Simulation summary

r²SCAN gives an In atom (bonded to 5 O; 2.67 Å from the defect) at interstitial H (charge -1; as a hydroxyl; nearest metals Ga at 2.3 Å, Ga at 2.5 Å, In at 2.7 Å, In at 2.9 Å and Ga at 2.9 Å) in amorphous InGaZnO4 (cooled at 3 K/ps) (remark: not checked against measurements; a learned potential made the glass; it may ionize in a larger cell; metals trap two of the electrons, and in HSE06 such forms are almost never as stable as charge +1; includes a lasting rearrangement of the glass; without the cell's charged background, about 0.2 eV higher per unit of positive charge; with the core hole its sign may differ) an initial-state In 1s core-level binding energy shift relative to the In average in the defect-free film of 0.34 eV and an In 1s binding energy shift without final-state effects, relative to the same atom in the absence of the defect of 0.05 eV.